{"compound": "orthorhombic YPtAu2", "space_group": "Cmcm", "method": "r²SCAN", "Y 4d projected DOS at the Fermi level (states/eV per Y atom)": 0.38, "Pt 5d projected DOS at the Fermi level (states/eV per Pt atom)": 0.21, "Au 5d projected DOS at the Fermi level (states/eV per Au atom)": 0.067}
{"compound": "rhombohedral CaCu6Ga12", "space_group": "R-3m", "method": "r²SCAN", "Ca 3d projected DOS at the Fermi level (states/eV per Ca atom)": 0.17, "Cu 3d projected DOS at the Fermi level (states/eV per Cu atom)": 0.096, "Ga 4s projected DOS at the Fermi level (states/eV per Ga atom)": 0.094, "Ga 4p projected DOS at the Fermi level (states/eV per Ga atom)": 0.24}
{"compound": "trigonal K3Ag2MnBr9", "space_group": "P-3m1", "method": "r2SCAN+U+rVV10", "Ag 4d projected DOS at the Fermi level (states/eV per Ag atom)": 0.51, "Mn 3d projected DOS at the Fermi level (states/eV per Mn atom)": 0.13, "Br 4p projected DOS at the Fermi level (states/eV per Br atom)": 0.29}
{"compound": "tetragonal Ni15Zn4Al", "space_group": "P4/mmm", "method": "r²SCAN", "Ni 3d projected DOS at the Fermi level (states/eV per Ni atom)": 0.65, "Zn 3d projected DOS at the Fermi level (states/eV per Zn atom)": 0.023, "Al 3p projected DOS at the Fermi level (states/eV per Al atom)": 0.14}
{"compound": "Mn3Pt", "space_group": "I4/mmm", "method": "r²SCAN", "Mn 3d projected DOS at the Fermi level (states/eV per Mn atom)": 0.31, "Pt 5d projected DOS at the Fermi level (states/eV per Pt atom)": 0.11}
{"compound": "tetragonal V3P", "space_group": "P42/n", "method": "r²SCAN", "V 3d projected DOS at the Fermi level (states/eV per V atom)": 0.78, "P 3p projected DOS at the Fermi level (states/eV per P atom)": 0.053}
{"compound": "hexagonal La3IrSn3Ge2", "space_group": "P-62m", "method": "r²SCAN", "Ge 4p projected DOS at the Fermi level (states/eV per Ge atom)": 0.37}
{"compound": "Sc12Co5Bi", "space_group": "Immm", "method": "r²SCAN", "Sc 3d projected DOS at the Fermi level (states/eV per Sc atom)": 0.57, "Co 3d projected DOS at the Fermi level (states/eV per Co atom)": 0.36, "Bi 6s projected DOS at the Fermi level (states/eV per Bi atom)": 0.007, "Bi 6p projected DOS at the Fermi level (states/eV per Bi atom)": 0.090}
{"compound": "orthorhombic CaRhSi2", "space_group": "Pnma", "method": "r²SCAN", "Ca 3d projected DOS at the Fermi level (states/eV per Ca atom)": 0.30, "Rh 4d projected DOS at the Fermi level (states/eV per Rh atom)": 0.61, "Si 3p projected DOS at the Fermi level (states/eV per Si atom)": 0.35}
{"compound": "BaPd3Sn2", "space_group": "P6mm", "method": "r²SCAN", "Ba 5d projected DOS at the Fermi level (states/eV per Ba atom)": 0.45, "Pd 4d projected DOS at the Fermi level (states/eV per Pd atom)": 0.17, "Sn 5s projected DOS at the Fermi level (states/eV per Sn atom)": 0.082, "Sn 5p projected DOS at the Fermi level (states/eV per Sn atom)": 0.39}
{"compound": "PtRhTe4", "space_group": "P2/m", "method": "r2SCAN+rVV10", "Pt 5d projected DOS at the Fermi level (states/eV per Pt atom)": 0.089, "Rh 4d projected DOS at the Fermi level (states/eV per Rh atom)": 0.17, "Te 5s projected DOS at the Fermi level (states/eV per Te atom)": 0.009, "Te 5p projected DOS at the Fermi level (states/eV per Te atom)": 0.30}
{"compound": "TaV6Mo5", "space_group": "Cmmm", "method": "r²SCAN", "Ta 5d projected DOS at the Fermi level (states/eV per Ta atom)": 0.89, "V 3d projected DOS at the Fermi level (states/eV per V atom)": 0.91, "Mo 4d projected DOS at the Fermi level (states/eV per Mo atom)": 0.58}
{"compound": "orthorhombic Ca3GaAl", "space_group": "Cmcm", "method": "r²SCAN", "Ca 3d projected DOS at the Fermi level (states/eV per Ca atom)": 0.32, "Ga 4s projected DOS at the Fermi level (states/eV per Ga atom)": 0.040, "Ga 4p projected DOS at the Fermi level (states/eV per Ga atom)": 0.37, "Al 3p projected DOS at the Fermi level (states/eV per Al atom)": 0.55}
{"compound": "BaLaSn", "space_group": "I4/mmm", "method": "r²SCAN", "Ba 5d projected DOS at the Fermi level (states/eV per Ba atom)": 0.24, "La 5d projected DOS at the Fermi level (states/eV per La atom)": 0.77, "La 4f projected DOS at the Fermi level (states/eV per La atom)": 0.084, "Sn 5s projected DOS at the Fermi level (states/eV per Sn atom)": 0.007, "Sn 5p projected DOS at the Fermi level (states/eV per Sn atom)": 0.28}
{"compound": "orthorhombic Hf6ZrIn", "space_group": "Amm2", "method": "r²SCAN", "Hf 5d projected DOS at the Fermi level (states/eV per Hf atom)": 0.78, "Zr 4d projected DOS at the Fermi level (states/eV per Zr atom)": 0.73, "In 5s projected DOS at the Fermi level (states/eV per In atom)": 0.012, "In 5p projected DOS at the Fermi level (states/eV per In atom)": 0.27}
{"compound": "La4FeSi", "space_group": "P-1", "method": "r²SCAN", "La 5d projected DOS at the Fermi level (states/eV per La atom)": 0.93, "La 4f projected DOS at the Fermi level (states/eV per La atom)": 0.097, "Fe 3d projected DOS at the Fermi level (states/eV per Fe atom)": 0.57, "Si 3p projected DOS at the Fermi level (states/eV per Si atom)": 0.25}
{"compound": "orthorhombic Mg3AuSn", "space_group": "Pmma", "method": "r²SCAN", "Au 5d projected DOS at the Fermi level (states/eV per Au atom)": 0.040, "Sn 5s projected DOS at the Fermi level (states/eV per Sn atom)": 0.069, "Sn 5p projected DOS at the Fermi level (states/eV per Sn atom)": 0.46}
{"compound": "orthorhombic BaYbCdP2", "space_group": "Cmc21", "method": "r2SCAN+rVV10", "Ba 5d projected DOS at the Fermi level (states/eV per Ba atom)": 0.013, "Yb 5d projected DOS at the Fermi level (states/eV per Yb atom)": 0.011, "Yb 4f projected DOS at the Fermi level (states/eV per Yb atom)": 0.94, "Cd 4d projected DOS at the Fermi level (states/eV per Cd atom)": 0.001, "P 3p projected DOS at the Fermi level (states/eV per P atom)": 0.009}
{"compound": "cubic La12Rh6In", "space_group": "Im-3", "method": "r²SCAN", "La 5d projected DOS at the Fermi level (states/eV per La atom)": 0.90, "La 4f projected DOS at the Fermi level (states/eV per La atom)": 0.083, "Rh 4d projected DOS at the Fermi level (states/eV per Rh atom)": 0.33, "In 5s projected DOS at the Fermi level (states/eV per In atom)": 0.006, "In 5p projected DOS at the Fermi level (states/eV per In atom)": 1.14}
{"compound": "hexagonal Sc3Zr", "space_group": "P63/mmc", "method": "r²SCAN", "Sc 3d projected DOS at the Fermi level (states/eV per Sc atom)": 0.92, "Zr 4d projected DOS at the Fermi level (states/eV per Zr atom)": 1.26}
{"compound": "Sn3Sb", "space_group": "P4/mmm", "method": "r2SCAN+rVV10", "Sn 5s projected DOS at the Fermi level (states/eV per Sn atom)": 0.086, "Sn 5p projected DOS at the Fermi level (states/eV per Sn atom)": 0.41, "Sb 5s projected DOS at the Fermi level (states/eV per Sb atom)": 0.042, "Sb 5p projected DOS at the Fermi level (states/eV per Sb atom)": 0.61}
{"compound": "hexagonal CaIr3Sn2", "space_group": "P6/mmm", "method": "r²SCAN", "Ca 3d projected DOS at the Fermi level (states/eV per Ca atom)": 0.13, "Ir 5d projected DOS at the Fermi level (states/eV per Ir atom)": 0.58, "Sn 5s projected DOS at the Fermi level (states/eV per Sn atom)": 0.043, "Sn 5p projected DOS at the Fermi level (states/eV per Sn atom)": 0.27}
{"compound": "tetragonal LaPd2P2", "space_group": "I4/mmm", "method": "r²SCAN", "La 5d projected DOS at the Fermi level (states/eV per La atom)": 0.29, "La 4f projected DOS at the Fermi level (states/eV per La atom)": 0.087, "Pd 4d projected DOS at the Fermi level (states/eV per Pd atom)": 0.22, "P 3p projected DOS at the Fermi level (states/eV per P atom)": 0.24}
{"compound": "orthorhombic Cr5Ir6Ga", "space_group": "Immm", "method": "r²SCAN", "Cr 3d projected DOS at the Fermi level (states/eV per Cr atom)": 0.92, "Ir 5d projected DOS at the Fermi level (states/eV per Ir atom)": 0.69, "Ga 4s projected DOS at the Fermi level (states/eV per Ga atom)": 0.095, "Ga 4p projected DOS at the Fermi level (states/eV per Ga atom)": 0.23}
{"compound": "orthorhombic NbW2Mo3", "space_group": "Cmmm", "method": "r²SCAN", "Nb 4d projected DOS at the Fermi level (states/eV per Nb atom)": 0.39, "W 5d projected DOS at the Fermi level (states/eV per W atom)": 0.31, "Mo 4d projected DOS at the Fermi level (states/eV per Mo atom)": 0.38}
{"compound": "SrMg3Ga", "space_group": "P21/m", "method": "r²SCAN", "Sr 4d projected DOS at the Fermi level (states/eV per Sr atom)": 0.78, "Ga 4s projected DOS at the Fermi level (states/eV per Ga atom)": 0.025, "Ga 4p projected DOS at the Fermi level (states/eV per Ga atom)": 0.68}
{"compound": "monoclinic NiCoSe4", "space_group": "C2/m", "method": "r2SCAN+rVV10", "Ni 3d projected DOS at the Fermi level (states/eV per Ni atom)": 0.17, "Co 3d projected DOS at the Fermi level (states/eV per Co atom)": 0.40, "Se 4p projected DOS at the Fermi level (states/eV per Se atom)": 0.35}
{"compound": "BaCuSnAs2", "space_group": "C2/m", "method": "r2SCAN+rVV10", "Ba 5d projected DOS at the Fermi level (states/eV per Ba atom)": 0.19, "Cu 3d projected DOS at the Fermi level (states/eV per Cu atom)": 0.28, "Sn 5s projected DOS at the Fermi level (states/eV per Sn atom)": 0.091, "Sn 5p projected DOS at the Fermi level (states/eV per Sn atom)": 0.13, "As 4s projected DOS at the Fermi level (states/eV per As atom)": 0.014, "As 4p projected DOS at the Fermi level (states/eV per As atom)": 0.66}
{"compound": "orthorhombic La2CuN", "space_group": "Cmcm", "method": "r²SCAN", "La 5d projected DOS at the Fermi level (states/eV per La atom)": 0.90, "La 4f projected DOS at the Fermi level (states/eV per La atom)": 0.10, "Cu 3d projected DOS at the Fermi level (states/eV per Cu atom)": 0.10, "N 2p projected DOS at the Fermi level (states/eV per N atom)": 0.12}
{"compound": "rhombohedral BaAg3F12", "space_group": "R-3c", "method": "r²SCAN", "Ag 4d projected DOS at the Fermi level (states/eV per Ag atom)": 0.62, "Ba 5d projected DOS at the Fermi level (states/eV per Ba atom)": 0.009, "F 2p projected DOS at the Fermi level (states/eV per F atom)": 0.64}
{"compound": "Ba6SbS4", "space_group": "Cmcm", "method": "r2SCAN+rVV10", "Ba 5d projected DOS at the Fermi level (states/eV per Ba atom)": 0.24, "Sb 5s projected DOS at the Fermi level (states/eV per Sb atom)": 0.004, "Sb 5p projected DOS at the Fermi level (states/eV per Sb atom)": 0.035, "S 3p projected DOS at the Fermi level (states/eV per S atom)": 0.011}
{"compound": "Sc4CuIn3", "space_group": "P4/mmm", "method": "r²SCAN", "Sc 3d projected DOS at the Fermi level (states/eV per Sc atom)": 0.96, "Cu 3d projected DOS at the Fermi level (states/eV per Cu atom)": 0.14, "In 5s projected DOS at the Fermi level (states/eV per In atom)": 0.027, "In 5p projected DOS at the Fermi level (states/eV per In atom)": 0.20}